Within PBEsol, NaNCO (R3m) is found to have a wavenumber of the lowest-lying optical phonon at the Brillouin zone centre (negative if imaginary) of 116.8 1/cm, a mean high-frequency relative permittivity of 2.202, a mean long-wavelength refractive index of 1.484 and a birefringence Δn (n<sub>e</sub> − n<sub>o</sub>) of 0.262. When it is measured, the refractive index is 1.627 (F5_1 type, at 589 nm, along c). Within PBE, Nb6Ni6C (Fd-3m) is found to have a highest spin magnetic moment among all atomic sites of 0.000 Bohr magnetons. Within PBE, HfSnTe4 (P4/mmm) (at 1 GPa) is found to have a unit cell dimension a of 4.961 Å, a lattice parameter c of 7.638 Å, a density ρ of 7.135 g/cc, an average nearest-neighbor distance of 3.059 Å and a mean bond length between the Te site and its 9 nearest neighbours of 3.335 Å. CoPtFe<sub>2</sub> (P2/m, no. 10) was studied in PBE, where its density of electronic states g(E) within roughly 0.2 eV on either side of the Fermi level equals 1.002 states/eV per atom, its mean Fermi velocity ⟨v<sub>F</sub>⟩ equals 2.734 10⁵ m/s, its electron spin polarization in an energy window around E<sub>F</sub> equals -65.77 % and its highest spin magnetic moment among all atomic sites equals 2.767 Bohr magnetons. GdNi<sub>2</sub>Ga<sub>2</sub>Al (P6/mmm, no. 191) was studied in PBE+U, where its unit cell dimension a equals 9.051 Å and its lattice parameter c equals 4.074 Å. Within CHGNet 0.3.0 (machine-learned potential), GaB<sub>2</sub>P<sub>3</sub> (Cmc2<sub>1</sub>, no. 36) (+1.2% equibiaxial strain in (100)) is found to have a mean atomic volume of 14.5 Å^3/atom. Within LDA+SOC, NbSi (Cmmm) is found to have a density of electronic states g(E) within roughly 0.2 eV on either side of the Fermi level of 0.531 states/eV per atom. Within PBEsol, ordered Ge<sub>0.5</sub>Si<sub>0.5</sub>O<sub>2</sub> (C2, no. 5) (remark: doubtful) is found to have a density ρ of 2.913 g/cc, an average nearest-neighbor distance of 1.668 Å and a mean bond length between the Ge site and its 4 nearest neighbours of 1.760 Å.